Calculated properties

At the r2SCAN+rVV10 level, a Si atom (in F3Si; bonded to 3 F, and to O of the surface) of reacted SiF4 (split into F3Si (on O and Ti) and F (on Ti)) on bare anatase TiO2(101) (coverage 0.86 per nm²) (remark: other products may be lower) shows a shortest bond length Si-F of 1.56 Å, a longest bond length Si-F of 1.60 Å, a bond length Si-O (to the surface) of 1.60 Å and a height above the adsorbate-free surface's top heavy atom of 1.5 Å.